transition-state theory on optB88-vdW//r²SCAN+rVV10 predicts that tetrakis(dimethylamido)hafnium adsorbed on a full inhibitor layer of butylsilane (bound by SiH3(nBu) → SiC4H10* + H2; 6.3 per nm²) on Ru(0001) (clean surface) (1.57 nm² cell) (remark: not checked against measurements; the reference layer relaxed to a lower form; with estimated vibrations) has a log10 of the molecular desorption rate constant in s⁻¹ at 150 °C of 10.1, a log10 of the molecular desorption rate constant in s⁻¹ at 250 °C of 11.8 and a log10 of the molecular desorption rate constant in s⁻¹ at 350 °C of 13.0. transition-state theory on optB88-vdW//r²SCAN+rVV10 gives H2 adsorbed on amorphous Ta2O5 with 4.7 OH per nm², carrying the product of O-H* + RuCpEt(CO)2 → O-Ru(C5H5)(CO)2* + C2H6 (1.27 nm² cell) (remark: not checked against measurements; one patch of a glass that a learned potential made; the slab has a lower form) a log10 of the molecular desorption rate constant in s⁻¹ at 150 °C of 12.9, a log10 of the molecular desorption rate constant in s⁻¹ at 250 °C of 12.9, a log10 of the molecular desorption rate constant in s⁻¹ at 350 °C of 12.9 and a log10 of the molecular desorption rate constant in s⁻¹ at 450 °C of 12.9. transition-state theory on optB88-vdW//r²SCAN+rVV10 gives HfCl4 adsorbed on a full inhibitor layer of methanesulfonic acid (bound by MeSO3H → CH3SO3* + ½ H2; 5.4 per nm²) on Cu(111) (clean surface) (1.48 nm² cell) (remark: not checked against measurements; the reference layer relaxed to a lower form; with estimated vibrations) a log10 of the molecular desorption rate constant in s⁻¹ at 150 °C of 4.3, a log10 of the molecular desorption rate constant in s⁻¹ at 250 °C of 6.7 and a log10 of the molecular desorption rate constant in s⁻¹ at 350 °C of 8.3. transition-state theory on optB88-vdW//r²SCAN+rVV10 predicts that HfCl4 adsorbed on a full inhibitor layer of butylphosphonic acid (bound by BuPO3H2 → PC4H10O3* + ½ H2; 5.4 per nm²), less one molecule per cell, on Co(0001) (clean surface) (1.47 nm² cell) (remark: not checked against measurements; with estimated vibrations) has a log10 of the molecular desorption rate constant in s⁻¹ at 150 °C of 9.1, a log10 of the molecular desorption rate constant in s⁻¹ at 250 °C of 10.5 and a log10 of the molecular desorption rate constant in s⁻¹ at 350 °C of 11.5. transition-state theory on optB88-vdW//r²SCAN+rVV10 predicts that Si3H8 adsorbed on Si(110):H with one Si–H bond per top-layer atom (1.25 nm² cell) (remark: not checked against measurements) has a log10 of the molecular desorption rate constant in s⁻¹ at 150 °C of 11.7 and a log10 of the molecular desorption rate constant in s⁻¹ at 250 °C of 12.6. transition-state theory on optB88-vdW//r²SCAN+rVV10 gives bis(ethylcyclopentadienyl)ruthenium adsorbed on a full inhibitor layer of (dimethylamino)trimethylsilane (bound by SiMe3(NMe2) + H* → SiC3H9* + C2H7N; 3.1 per nm²) on HfO<sub>2</sub>(-111) (monoclinic, hydroxylated, terminal OH 2.3/nm², bridging OH 2.3/nm²) (1.31 nm² cell) (remark: not checked against measurements; crowded by its periodic images; with estimated vibrations) a log10 of the molecular desorption rate constant in s⁻¹ at 150 °C of 9.4, a log10 of the molecular desorption rate constant in s⁻¹ at 250 °C of 11.1 and a log10 of the molecular desorption rate constant in s⁻¹ at 350 °C of 12.2. transition-state theory on optB88-vdW//r²SCAN+rVV10 predicts that Mo(CO)6 adsorbed on a full inhibitor layer of pyridine (bound by pyridine → C5H4N* + ½ H2; 4.5 per nm²) on bare TiN(100) (1.78 nm² cell) (remark: not checked against measurements; its electronic state is in doubt; with estimated vibrations) has a log10 of the molecular desorption rate constant in s⁻¹ at 150 °C of 10.7, a log10 of the molecular desorption rate constant in s⁻¹ at 250 °C of 11.8 and a log10 of the molecular desorption rate constant in s⁻¹ at 350 °C of 12.5. transition-state theory on r²SCAN+rVV10 predicts that RuO4 adsorbed on β-Si<sub>3</sub>N<sub>4</sub>(0001) covered with Cl (6.0 nm⁻²) and NH (6.0 nm⁻²) (1.50 nm² cell) (remark: not checked against measurements) has a log10 of the molecular desorption rate constant in s⁻¹ at 150 °C of 12.9. transition-state theory on rev-vdW-DF2//r²SCAN+rVV10 predicts that bis(ethylcyclopentadienyl)ruthenium adsorbed on a full inhibitor layer of phenylphosphonic acid (bound by PhPO3H2 + OH* → PC6H6O3* + H2O; 3.4 per nm²) on amorphous SiO<sub>2</sub> with 4.1 OH per 100 Å² of surface (1.45 nm² cell) (remark: not checked against measurements; one patch of a glass that a learned potential made; the slab has a lower form; with estimated vibrations) has a log10 of the molecular desorption rate constant in s⁻¹ at 150 °C of 12.3. transition-state theory on rev-vdW-DF2//r²SCAN+rVV10 gives GaCl3 adsorbed on a full inhibitor layer of (dimethylamino)trimethylsilane (bound by SiMe3(NMe2) + H* → SiC3H9* + C2H7N; 2.7 per nm²), less one molecule per cell, on amorphous Al2O3 with 7.2 OH per nm² (1.11 nm² cell) (remark: not checked against measurements; one patch of a glass that a learned potential made; the slab has a lower form; with estimated vibrations) a log10 of the molecular desorption rate constant in s⁻¹ at 150 °C of -4.1, a log10 of the molecular desorption rate constant in s⁻¹ at 250 °C of 0.2 and a log10 of the molecular desorption rate constant in s⁻¹ at 350 °C of 3.1. transition-state theory on HSE06-D3(BJ)//r²SCAN+rVV10 gives H2 adsorbed on hydroxylated monoclinic ZrO2(-111), with 4.5 bridging OH per nm², carrying the product of O-H* + Ru(EtCp)(NC4H4) → O-Ru(EtCp)* + pyrrole (1.33 nm² cell) (remark: not checked against measurements; the precursor's own reaction is doubtful) a log10 of the molecular desorption rate constant in s⁻¹ at 150 °C of 12.9. transition-state theory on rev-vdW-DF2//r²SCAN+rVV10 predicts that tricarbonyl(trimethylenemethane)ruthenium adsorbed on a full inhibitor layer of butanethiol (bound by BuSH → C4H9S* + H*; 2.5 per nm²) on clean TiC (100) facet (1.21 nm² cell) (remark: not checked against measurements; with estimated vibrations) has a log10 of the molecular desorption rate constant in s⁻¹ at 150 °C of 12.6. transition-state theory on HSE06-D3(BJ)//r²SCAN+rVV10 gives Mo(CO)6 adsorbed on GaN(0001), with OH on three in four of the top Ga atoms and H2O on the rest (1.05 nm² cell) (remark: not checked against measurements; the polar slab has an unscreened field; the slab has a lower form) a log10 of the molecular desorption rate constant in s⁻¹ at 150 °C of 12.3. transition-state theory on rev-vdW-DF2//r²SCAN+rVV10 gives W(CO)6 adsorbed on a full inhibitor layer of butanethiol (bound by BuSH → C4H9S* + ½ H2; 6.1 per nm²), less one molecule per cell, on W(110) (clean surface) (1.48 nm² cell) (remark: not checked against measurements; the reference layer relaxed to a lower form; with estimated vibrations) a log10 of the molecular desorption rate constant in s⁻¹ at 150 °C of 12.4.